| Compound | Space group | System | Theory | Result | observed |
|---|---|---|---|---|---|
| CsCl-type IrAl | - | Rh-on-Ir substitution (RhIr), 1 in 16 | PBEsol | density of states within about 0.4 eV of the Fermi energy 0.348 states/eV per atom | - |
| Ni₂AlSi₃ | No. 20 | - | r²SCAN | density of states within about 0.4 eV of the Fermi energy 0.183 states/eV per atom | - |
| Fe₅Co₆Si | No. 71 | neutral vacancy on the Co sublattice (VCo) (14-fold site), 24-atom cell | PBEsol | density of states within about 0.4 eV of the Fermi energy 0.800 states/eV per atom; spin polarization around the Fermi energy -50.92 %; total spin moment per cell 43.95 μ_B; maximum site-projected spin moment 2.819 μ_B | - |
| La₃Rh₂C₂N₃ | No. 139 | neutral vacancy on the La sublattice (VLa) (6-fold site), 50-atom cell | HSE06 | density of states within about 0.4 eV of the Fermi energy 0.200 states/eV per atom | - |
| ordered Ti₅Ge₁.₅Si₁.₅ | No. 38 | - | AM05 | density of states within about 0.4 eV of the Fermi energy 0.744 states/eV per atom | - |
| Ta4NbGe | Amm2 | - | LDA | density of states within about 0.4 eV of the Fermi energy 0.807 states/eV per atom | - |
| HfZrIr2Ni2 | Pm | - | r2SCAN+rVV10 | density of states within about 0.4 eV of the Fermi energy 0.693 states/eV per atom; mixing enthalpy with respect to Cmcm HfIrNi and Cmcm ZrIrNi 0.886 meV/atom | - |
| Ni2AuCuSn4 | P-3m1 | - | r2SCAN+SOC | density of states within about 0.4 eV of the Fermi energy 0.422 states/eV per atom | - |
| Ga₃Al₃N₄As₂ | No. 156 | - | HSEsol | density of states within about 0.4 eV of the Fermi energy 0.072 states/eV per atom | - |
| Pd₃AuSn₂Sb₆ | No. 148 | - | HSEsol | density of states within about 0.4 eV of the Fermi energy 0.359 states/eV per atom | - |
| MgNi4P2 | P42/mnm | Al substituting for Mg, 1 in 4 | v2-sregTM | density of states within about 0.4 eV of the Fermi energy 0.531 states/eV per atom | - |
| L21 Co₂MnGa | - | - | LDA | density of states within about 0.4 eV of the Fermi energy 0.755 states/eV per atom; spin polarization around the Fermi energy 62.61 %; maximum site-projected spin moment 2.524 μ_B | ordered moment 3 μB (L21, for Mn) |